Simulation summary

[HSE06@PBE] KF in Fm-3m, (001) surface, 13.6 Å film: ionization potential (IP) = 7.8 eV [measured: KF (Fm-3m): ionisation energy 10.44 eV (photoelectric threshold)]
[GGA-PBEsol] SnSi2CGe2(11-20) in P3m1, trigonal, film 3.8 angstroms in thickness: ionization potential (IP) = 4.9 eV
[DFT-LDA] beta-Si3N4(0001), film 5.8 angstroms in thickness: ionization potential (IP) = 6.4 eV
[GGA-PBEsol] ordered InP0.5Sb0.5(11-20) in R3m, rhombohedral, film 8.9 angstroms in thickness: ionization potential (IP) = 4.8 eV